DFT results

compound & space group & system & method & result \\
\hline
Al$_{5}$Ga$_{2}$PAs$_{6}$ & Cm & neutral P-on-Ga antisite ($\mathrm{P_{Ga}}$) (next to 3 As and 1 P), 28-atom cell & r²SCANh & calculated width of the largest electronic gap close to E$_{F}$ 0.594 eV; calculated energy of the lowest unoccupied state relative to the highest occupied state 0.504 eV \\
CsCl-type iron monoaluminide & - & Os on the Fe site ($\mathrm{Os_{Fe}}$), 1 in 16 & PBEsol & density of states N(E) averaged over approximately E$_{F}$ ± 0.4 eV 1.133 states/eV per atom; spin polarization around the Fermi energy -59.00 %; total spin moment per cell 11.18 μ_B; highest spin moment of any atom 0.885 μ_B \\